Computed values

When CdSe (P63mc) is measured, the formation enthalpy is -136.4 kJ/mol. With DFT (PBE), we obtain for zinc blende CdSe an E_f of -0.62 eV per atom.
Calculations on FePbGeTaO6 (F-43m) with r2SCAN meta-GGA (remark: doubtful: it includes the strain energy of another functional's geometry) yield an E_f of -1.81 eV per atom.